{"formula": "NaAlSiS4", "sg": "I-4", "xc": "vdW-DF-C09", "E_form [eV atom⁻¹]": -1.13}
{"formula": "Al2PbZrO6", "sg": "R3", "case": "R3 order with 54% unlike pairs", "xc": "SevenNet-l3i5 (machine-learned potential)", "E_form [eV atom⁻¹]": -2.56}